Simulation summary

Ti (#225) / GFN1-xTB (tight binding) / total energy with respect to the body-centered cubic phase: -150.7 meV/atom
fcc In / PET-MAD-S 1.6 (machine-learned potential) / total energy with respect to the body-centered cubic phase: -23.96 meV/atom
fcc Nb / WC (remark: doubtful: it includes the strain energy of another functional's geometry) / total energy with respect to the body-centered cubic phase: 348.5 meV/atom